Simulation summary

PBEsol on r²SCAN geometries predicts that an additional Ru atom in BPSG containing three B and two P atoms for every 14 Si atoms (averaged over the lowest-energy site in each cell) (remark: not checked against measurements; the glass is a bond-switching model; inside a band) has a transition level above valence band (+3/+2) of -0.26 eV.
ωB97M-V/SMD//B3LYP-D4 predicts that the aqueous cleavage of the Si-N bond of Si(NH2)(OH)2-NH2 (a cluster model of silicon nitride) by HF2⁻ (3 further explicit waters, etchant at 1 mol/L, associative path) (remark: this method missed its lab check) has an electronic energy of the reactant complex relative to the separated reactants of -67.0 kJ/mol, an electronic energy of the first transition state relative to the separated reactants (Si-F forms) of -39.1 kJ/mol, an electronic energy of the first intermediate relative to the separated reactants (adduct) of -111.2 kJ/mol, an electronic energy of the second intermediate relative to the separated reactants (adduct) of -109.7 kJ/mol, an electronic energy of the second transition state relative to the separated reactants (Si-N breaks) of -89.9 kJ/mol and an electronic energy of the product complex relative to the separated reactants of -139.8 kJ/mol.
PBEsol on rescaled r²SCAN geometries predicts that H interstitial migration in Pt (space group Fm-3m) (remark: the same calculation in r2SCAN missed its lab check on activation energies; run without spin, though r2SCAN would give the crystal moments) has a migration barrier for diffusion in three dimensions (without zero-point energy) of 0.10 eV and a migration barrier for diffusion in three dimensions (with zero-point energy from r2SCAN) of 0.11 eV.
HSE06 (partly with r²SCAN force constants) + T-matrix and Boltzmann transport predicts that Se<sub>As</sub> in InAs (+1 charge state, 1 × 10²⁰ defects per cm³, at 300 K within the relaxation time approximation, excluding scattering by free carriers) (remark: the same calculation in r2SCAN missed its lab check on dopants that give free carriers; the defect's scattering is probably a little low) has a phonon frequency (below which 50% of the heat is carried) of 1.1 THz and a phonon mean free path (below which 50% of the heat is carried) of 440 nm.
ωB97M-V/SMD//B3LYP-D4 predicts that the third transition state in the aqueous cleavage of the Si-N bond of Si(NH2)F2-N(SiH3)2 (a cluster model of silicon nitride) by F⁻ (3 further explicit waters, etchant at 1 mol/L, associative path; at this point: H transfer) has a Si-N Wiberg bond order (bond to the leaving group) of 0.45, an intrinsic atomic orbital charge on the central Si of 1.89 e and an intrinsic atomic orbital charge on the leaving N of -1.18 e.
r²SCAN+rVV10 predicts that zinc-blende GaN co-doped with 4.17% Be on the cation sublattice and 4.17% O on the anion sublattice (zero pressure, one Ga<sub>46</sub>Be<sub>2</sub>N<sub>46</sub>O<sub>2</sub> SQS) has an effective coordination number of Ga of 4.0, a mean bond length of Ga of 1.940 Å, an effective coordination number of Be of 3.2, a mean bond length of Be of 1.751 Å, an effective coordination number of N of 4.0 and a mean bond length of N of 1.930 Å.
rev-vdW-DF2 predicts that the surface reaction cyclo[CH(SiI)CHCHCHCH](ads) → Cp(ads) + SiI(ads) on δ-Ni<sub>2</sub>Si(100) with Ni termination (b < a < c setting) has a Si-C distance in the transition state (breaking bond) of 2.79 Å, a magnitude of the transition state's imaginary frequency (rigid slab) of 151 cm-1, a net Bader charge on the adsorbate in the transition state of -0.27 e and a zero-point correction to the forward barrier of -0.07 eV.
ωB97X-D3(BJ) predicts that the gas-phase protolysis Ru(EtCp)(dmpd) + HCl → Ru(dmpd)Cl + EtCpH (EtCpH: 1-ethylcyclopentadiene, dmpd: 2,4-dimethylpentadienyl) has a Ru-C distance (reacting bond in the first reactant) of 2.18 Å, a Ru-C Mayer bond order (reacting bond in the first reactant) of 2.23, a Hirshfeld charge on the Ru in the first reactant of 0.34 e, a H-Cl distance (reacting bond in the second reactant) of 1.28 Å and a H-Cl Mayer bond order (reacting bond in the second reactant) of 0.99.
optB88-vdW//rev-vdW-DF2 predicts that the reaction MoH(CO)3* → Mo(CO)3* + H* on Mo(110) (remark: the same calculation in rev-vdW-DF2 missed its lab check) has an activation barrier from the adsorbed reactant of 0.30 eV.
DFT-r2SCAN predicts that a freestanding 0.69-nm-thick (112)-oriented thin film of TiAl<sub>3</sub> (space group I4/mmm) (D022 structure, 3 atomic layers) (remark: magnetic here, unlike the bulk, perhaps spuriously; functionals differ widely on its moments) has a density of states at the Fermi level of 0.448 states/(eV atom).
r²SCAN+rVV10 predicts that a top Cr atom (originally bonded to 5 O) carrying 1 hfac (the surface has 1 H on its O atoms) on clean Cr<sub>2</sub>O<sub>3</sub>(01-12) (A = 1.32 nm² per surface cell) has a Bader charge of the Cr atom of 1.85 e, a total Bader charge of the ligands of -0.80 e, an outward displacement of the Cr atom of 0.09 Å, a length of the Cr atom's shortest bond to the surface of 1.91 Å and a number of the Cr atom's remaining bonds to the surface of 5.
DFT-PBEsol gives the band of the symmetric C-H stretch of CH2 bonded to C and N (the lower in wavenumber of 2 such; one mode per cell) at the reacting site after the step Hf(NEtMe)4 → Hf(NEtMe)3* + NEtMe* on adsorbate-free Si(100) with tilted dimers in a p(2×2) arrangement (A<sub>cell</sub> = 1.2 nm²) (remark: the product may have lower forms) a mean length of the stretching bonds of 1.117 Å.
PW6B95-D3(BJ)//ωB97X-D3(BJ) gives the gas-phase oxidative addition Ir(MeCp) + CH4 → IrH(MeCp)(CH3) (remark: the same calculation in ωB97M-V missed its lab check on activation energies; DFT didn't confirm the whole path; strong spin-orbit coupling is left out) a transition-state enthalpy at 298 K (relative to the separated reactants, triplet path, step 2 of 2) of -58.5 kJ/mol.
HSE06 + Boltzmann transport with a constant mean free path gives Mg3Au (space group P63cm) (r2SCAN structure) (remark: the same calculation in r2SCAN missed its lab check; a component's sign depends on the scattering that is assumed; may not be converged) an ordinary weak-field Hall coefficient at 295 K (negative if electron-like) (field along a) of 2.76 ×10⁻¹⁰ m³/C, an ordinary weak-field Hall coefficient at 295 K (negative if electron-like) (field along c) of -0.602 ×10⁻¹⁰ m³/C and an ordinary weak-field Hall coefficient at 295 K (negative if electron-like) (averaged over directions) of 1.64 ×10⁻¹⁰ m³/C.
PBE0-D3(BJ)//ωB97X-D3(BJ) predicts that gaseous Ir(CNMe) (name: (methyl isocyanide)iridium) (remark: not checked against measurements; includes a large, rough spin-orbit shift) has a vertical electron affinity of 0.27 eV, an adiabatic electron affinity of 0.81 eV and an anion vertical detachment energy of 1.08 eV.
CCSD(T)//ωB97X-D3(BJ) gives the gas-phase dissociative electron attachment e⁻ + HfCl4(NH3) → HfCl3(NH3)⁻ + Cl (remark: not checked against measurements) a thermochemical threshold energy at 0 K of 4.07 eV.
DFT-PBEsol gives Ir(111) with a top layer of composition Ir0.75Pt0.25 (remark: the added element's arrangement is assumed) a work function of 5.6 eV.
HSE06 on r²SCAN+rVV10 geometries gives polar orthorhombic (Pca21) Hf0.5Zr0.5O2 with Ti on 9.38% of the cation sites (stress-free, one quasi-random Zr15Hf14Ti3O64 cell, uniform polarization reversal with oxygen crossing the cation planes, through Pbcm) (remark: not checked against measurements) a switching barrier of 162.5 meV per formula unit.
transition-state theory on r²SCAN+rVV10 gives the reaction O-H* + SiMe3(NMe2) → O-SiMe3* + HNMe2 (SiMe3(NMe2) = (dimethylamino)trimethylsilane) on amorphous HfO<sub>2</sub> with 6.7 OH/nm² (10 Pa gas pressure, 1.19 nm² cell) (remark: this method missed its lab check on sticking probabilities; one patch of a glass that a learned potential made) a Arrhenius activation energy of the reaction from the adsorbed state (250 °C) of 0.78 eV, a log10 of the prefactor of the reaction from the adsorbed state in s⁻¹ (250 °C) of 11.8, a log10 of the rate constant of the reaction from the adsorbed state in s⁻¹ (250 °C) of 4.4, a log10 of the reverse rate constant in s⁻¹ (250 °C) of 2.8 and a log10 of the reaction probability per collision (250 °C) of -5.0.
r²SCAN with HSE06 band edges predicts that Rh<sub>Ge</sub> in GeSi<sub>3</sub> (space group P-4m2) (ordered phase of the alloy, optimal growth conditions for incorporation, chemical potentials of -1.72 eV (Rh) and 0 eV (Ge) relative to their elemental references) (remark: the defect may not keep this charge in a larger cell; not checked against measurements) has a formation energy with Fermi level at valence band top (charge -2) of 4.46 eV.
PBE0-D3(BJ)//ωB97X-D3(BJ) gives the dissociative attachment of a free electron to CH<sub>2</sub> (gas phase, products CH⁻ and H) (remark: not checked against measurements) a thermochemical threshold energy at 0 K of 3.11 eV.
BEEF-vdW on rescaled rev-vdW-DF2 geometries predicts that substitutional In on one Si site 1.4 Å below the Si-terminated NiSi<sub>2</sub>(111) surface (remark: the same calculation in rev-vdW-DF2 missed its lab check on pure metals; metastable, as the impurity lies lower away from the site) has a substitution energy (In taken from gaseous InH3 minus 3/2 H2, Si returned to solid Si) of -0.66 eV and a segregation energy (from the like site 4.6 Å deep, negative if this site is favored) of 0.39 eV.
r²SCAN+rVV10 gives the etch step (*Ge)2(*GeBr)GeBr → (*Ge)2GeBr2 + *Ge (Br moving from its neighbour; once the site has reacted with 1 Br2) on dimer-reconstructed clean (100) surface of germanium, p(2×2) with buckled dimers (A = 1.28 nm² per surface cell) (remark: other bonds change too; the saddle covers only part of the step; the saddle may be that of another motion) a zero-point correction to the activation barrier of -0.02 eV.
rev-vdW-DF2//r²SCAN+rVV10 gives the reaction Zr(NMe2)4 → Zr(NMe2)3* + NMe2* (Zr(NMe2)4 = tetrakis(dimethylamido)zirconium) at a full inhibitor layer of bis(dimethylamino)dimethylsilane (bound by SiMe2(NMe2)2 + H* → SiC4H12N* + C2H7N; 2.3 per nm²) on hydroxylated monoclinic ZrO2(-111), with 4.5 bridging OH per nm² (1.33 nm² cell) (remark: not checked against measurements; from a constrained structure, not a true saddle; the reference layer relaxed to a lower form) a transition-state energy (relative to the separated reactants) of 5.10 eV, an activation barrier (from the adsorbed state) of 5.64 eV and a shift of the transition-state energy by the inhibitor (inhibited less uninhibited surface, each at its best site) of 6.15 eV.
LAK on r²SCAN geometries gives a Zn atom (bonded to 4 O; 2.91 Å from the defect) at an O vacancy holding one H (charge +1; as H on metal; the missing O was bonded to 1 Ga and 3 Zn; nearest metals Ga at 1.8 Å, Zn at 1.9 Å, Zn at 2.9 Å, Zn at 3.1 Å and Ga at 3.3 Å) in amorphous InGaZnO4 (cooled at 3 K/ps) (remark: such values missed their lab check; a learned potential made the glass; includes a lasting rearrangement of the glass; the sign means little, as η is near 1) a quadrupole coupling C_Q of ⁶⁷Zn of -23.8 MHz.
RPBE on rescaled r²SCAN geometries predicts that a freestanding 0.61-nm-thick (111)-oriented thin film of CoSi<sub>2</sub> (space group Fm-3m) (atomic layers: 6, termination: Si on Co (both surfaces), as-cut outer layer spacing: 0.77 Å) (remark: this method missed its lab check on elements' work functions) has a work function of 5.06 eV.
r²SCAN ΔSCF on r²SCAN+rVV10 geometries predicts that a C atom (bonded to 3 H and Si; one of 2 alike) of intact adsorbed SiMe2(NMe2)2 on bare Rh(111) (coverage 1.01 per nm²) (remark: not checked against measurements) has an initial-state part of the C 1s shift (relative to C bonded to 3 H and Si in gaseous SiMe2(NMe2)2, after adding the adsorbate-free surface's work function) of 2.18 eV.
binary-encounter-Bethe (BEB) theory on Hartree-Fock orbitals with an ωB97M-V threshold predicts that gaseous Ir(MeCp)(cod) (name: (1,5-cyclooctadiene)(methylcyclopentadienyl)iridium) (remark: not checked against measurements; Hartree-Fock's electronic state may differ from DFT's) has an electron-impact ionization rate coefficient (Maxwellian electrons, kT = 2 eV) of 1.7e-15 m³/s, an electron-impact ionization rate coefficient (Maxwellian electrons, kT = 3 eV) of 1e-14 m³/s, an electron-impact ionization rate coefficient (Maxwellian electrons, kT = 5 eV) of 5.8e-14 m³/s and an electron-impact ionization rate coefficient (Maxwellian electrons, kT = 10 eV) of 2.8e-13 m³/s.
r²SCAN+rVV10 gives one Li atom on free-standing graphene with a single C vacancy whose 3 rim atoms are replaced by N (remark: this method missed its lab check) a binding energy (at its deepest site, against the free atom, positive if bound) of 4.84 eV, an energy relative to the free atom (at the transition state for passing through) of -3.76 eV, an energy relative to bulk Li (at its deepest site) of -3.21 eV, an energy relative to bulk Li (at the transition state for passing through) of -2.14 eV, an energy relative to an adatom on the pristine sheet (at its deepest site) of -3.45 eV and an energy relative to an adatom on the pristine sheet (at the transition state for passing through) of -2.38 eV.
HSE06 on r²SCAN+rVV10 geometries predicts that strontium replacing hafnium paired with a vacancy of oxygen at the 180-degree domain wall on (010) in polar orthorhombic (Pca21) HfO<sub>2</sub> (no sign change of the tetragonal X<sub>2</sub>⁻ mode, polar layers in register, net charge 0, defect at fractional positions (0, 0, 0) and (0.25, -0.25, -0.25) of the nonpolar parent, O site with CN = 3, wall area 53 Å² per defect, wall migration by the shift-inside path (O stays in its cation tetrahedron)) (remark: not checked against measurements) has a barrier for the same area of wall without the defect of 0.254 eV.
LAK on r²SCAN geometries gives an O atom (bonded to 3 In; to 4 In without the defect; 3.62 Å from the defect) at an O vacancy (charge 0; the missing O was bonded to 3 In; nearest metals In at 1.8 Å, In at 1.8 Å, In at 2.1 Å, Ga at 3.6 Å and Zn at 3.7 Å) in amorphous multicomponent oxide with In, Ga and Zn cations in a mole ratio of 3:1:2 (remark: such values missed their lab check; a learned potential made the glass) a quadrupole coupling C_Q of ¹⁷O of 2.87 MHz.
ωB97M-V/SMD//B3LYP-D4 with no outer waters predicts that the aqueous conversion of [MoO3(C2H3O2)]⁻ (tetrahedral, singlet, ligand bound by 1 carboxyl O) to [MoO3(C2H3O2)(H2O)]⁻ (octahedral, singlet, ligand bound by 2 carboxyl O) (balanced by liquid water; ligand, in any protonation state: acetate) (remark: not checked against measurements) has a standard Gibbs energy change at 25 °C of 9.0 kJ/mol.